Simulation summary

We ran HSE06 ΔSCF on an O atom (bonded to 2 Si at 1.65 Å with an angle of 116°; bonded to the added Si; 1.6 Å into the amorphous SiO2 from the interface) at Si on C's site (charge 0; 0.2 Å into the amorphous SiO2 from the interface) in a stack of SiO₂ on (11̄00) 4H-SiC (remark: atoms' shifts narrowly missed their lab check; one small model of the interface) and found that its O 1s core-electron binding energy shift (ΔCEBE), zeroed at the interior average of the amorphous SiO₂ film without the defect is -0.87 eV.